{"compound": "orthorhombic Au1 La1 Ni2 Y1", "space_group": "Pmma", "system": "2 + 2 superlattice", "method": "DFT-PBEsol", "density of states within about 0.4 eV of the Fermi level [states/eV per atom]": 0.733}
{"compound": "orthorhombic Pt1 Sn1 Zr2", "space_group": "Amm2", "system": "3 + 3 superlattice", "method": "DFT (r2SCAN)", "density of states within about 0.4 eV of the Fermi level [states/eV per atom]": 0.599}
{"compound": "MoWSiGe3", "space_group": "Amm2", "system": "1 + 1 superlattice", "method": "WC", "density of states within about 0.4 eV of the Fermi level [states/eV per atom]": 0.232}
{"compound": "rhombohedral ordered ScTe₀.₅Se₀.₂₅S₀.₂₅", "space_group": "R3m", "system": "1 + 1 superlattice", "method": "DFT (r2SCAN)", "density of states within about 0.4 eV of the Fermi level [states/eV per atom]": 0.411}
{"compound": "orthorhombic Co1 Ir1 Ta1", "space_group": "Pmma", "system": "2 + 2 superlattice", "method": "DFT-PBEsol", "density of states within about 0.4 eV of the Fermi level [states/eV per atom]": 0.632}
{"compound": "orthorhombic Au1 Ba1 Ga1", "space_group": "Pnma", "method": "DFT (r2SCAN)", "density of states within about 0.4 eV of the Fermi level [states/eV per atom]": 0.467}
{"compound": "orthorhombic ordered Ta₃Al₀.₅Ga₀.₅", "space_group": "Amm2", "system": "1 + 1 superlattice", "method": "SCAN+rVV10", "density of states within about 0.4 eV of the Fermi level [states/eV per atom]": 0.564}
{"compound": "V₂GaC MAX phase", "method": "SCAN", "density of states within about 0.4 eV of the Fermi level [states/eV per atom]": 0.569}